compound; symmetry; case; method; remark; result
CsScS2; P63/mmc; -; rVV10; -; atomic volume 26 A^3/atom
TiRuAl4; Amm2; -; PBEsol+DMFT; -; "max. long-lived d moment (PM state) 0.167 μB; largest instantaneous d-shell magnetic moment 1.650 μB; effective mass enhancement 1.155"
Al2B2P3As; P3m1; under +1.5% shear between [0001] and [11-20]; PET-OMat-S (machine-learned potential); without LO-TO splitting; highest-frequency Γ mode without LO–TO splitting 712 1/cm
Cs2RbMg3H9; R-3m; -; HSE06 hybrid DFT; -; calculated Eg 3.8 eV